4H-germanium, shear strain of +1.8% between the [1-100] and [11-20] directions / Tersoff (force field) / frequency of the lowest Γ-point optical mode (negative values denote imaginary frequencies): 74.80 cm⁻¹
InBAl<sub>2</sub>As<sub>4</sub> [Pm, monoclinic], [100] axis strained uniaxially by -1.6% / DFT (PBEsol) (remark: doubtful) / electron effective mass m*: 0.26 mₑ